Au₂(SeO₃)₂(SeO₄) [Cmc2₁, no. 36] by r2SCAN+rVV10, averaged at 300 K => mean hole effective mass mh* 3.33 mₑ
CdSbSe2Cl [Pnma] by r2SCAN+rVV10, without spin-orbit coupling, averaged at 300 K, over all directions => mean hole effective mass mh* 2.227 mₑ
ordered CdTe₀.₈Se₀.₂ [P3m1, no. 156] by r2SCAN+rVV10, without spin-orbit coupling, averaged at 300 K, over all directions => mean hole effective mass mh* 0.94 mₑ
InAlS₃ [P6₁, no. 169] by r2SCAN+rVV10, averaged at 300 K => mean hole effective mass mh* 2.71 mₑ
ordered MgGeAs₁.₅P₀.₅ [C2, no. 5] by r2SCAN, averaged at 300 K, over all directions => mean hole effective mass mh* 0.40 mₑ
Cd₂Sn₃O₈ [P4₃32, no. 212] by r2SCAN, without spin-orbit coupling, averaged at 300 K, over all directions => mean hole effective mass mh* 7.01 mₑ
caesium tribromide (CsBr₃) [Pnma, no. 62] by r2SCAN, averaged at 300 K, over all directions => mean hole effective mass mh* 3.53 mₑ
Ba₂TiOF₆ [Cc, no. 9] by r2SCAN+U+rVV10, without spin-orbit coupling, averaged at 300 K, over all directions => mean hole effective mass mh* 2.88 mₑ
Ca₃AlSb₃ [Pnma, no. 62] by r2SCAN+rVV10, averaged at 300 K => mean hole effective mass mh* 0.44 mₑ
magnesium telluride (MgTe) [F-43m, no. 216] by r2SCAN, averaged at 300 K, over all directions => mean hole effective mass mh* 0.98 mₑ
CdIn4P4S [R3m] by r2SCAN+rVV10, without spin-orbit coupling, averaged at 300 K, over all directions => mean hole effective mass mh* 0.70 mₑ
benitoite-type BaSi₄O₉ by r2SCAN, averaged at 300 K, over all directions => mean hole effective mass mh* 2.56 mₑ